Q: What does r²SCAN give for hexagonal delafossite CuScO2?
A: The lowest zone-center optical phonon frequency (negative if imaginary) is 54.57 cm^-1.

Q: What does GGA-PBEsol give for HfGe2SiO8 (P3) (+2.4% biaxial strain in the (0001) plane)?
A: The me* is 0.86 m₀.

Task: estimate the GGA-PBEsol result for Heusler Rh2MnSn (Fm-3m).
Answer: DOS near EF (about ±0.2 eV) 0.494 states/eV per atom, mean Fermi velocity ⟨vF⟩ 4.147 10⁵ m/s, spin polarization near the Fermi level 8.17 % and maximum local spin moment 3.743 μB

Task: estimate the PET-OMat-S+D3(BJ) (machine-learned potential) result for Al2PAs (R3m).
Answer: formation energy per atom -0.49 eV atom⁻¹